Computed values

Compound, Symmetry, Case, Theory, Remark, Result
AlGaAs2O8, I-4m2, -, PBEsol+D3, -, average electron effective mass 0.24 mₑ
monoclinic ordered AlSb₀.₆As₀.₄, "Cm, no. 8", -, optB86b-vdW, -, calculated bandgap energy 1.10 eV
tetragonal CaZn₃Ga, "I4mm, no. 107", in the unit cell of SrZn₃Ga, LDA, -, DOS within ~0.2 eV of EF 0.423 states/eV per atom
SrYNO, P4/mmm, -, LDA, doubtful, average electron effective mass 0.20 mₑ
tetragonal ordered Ti₂Ni₂InSb₀.₅As₀.₅, "I4̄, no. 82", -, PET-OMat-S+D3(BJ) (machine-learned potential), -, lowest zone-centre optic mode frequency (negative when imaginary) 105.2 cm-1
orthorhombic CuGeO₃, -, -, rVV10, not the ground state, heat of formation -1.28 eV/atom
orthorhombic Ta₂O₅, "Pmmn, no. 59", biaxially strained by -1% in the (001) plane, r2SCAN, -, longest O–X distance (X = first-shell neighbor) 2.181 angstrom; ε⊥ (normal to the (001) plane) 0.652 %
tetragonal YGaO₂Se, "P4mm, no. 99", -, r2SCAN, -, static dielectric constant ε0 12.2